crystal & symmetry & theory & electron band mass [mₑ] \\
\hline
cubic YInF$_6$ & Fm-3m, no. 225 & DFT-r2SCAN & 0.68 \\